According to r2SCAN, Sc3Ag2In in P4/mmm has an electrons per atom (filled shells, In 5p) of 2.6 and a band centre from the Fermi level (filled shells, In 5p) of -2.51 eV.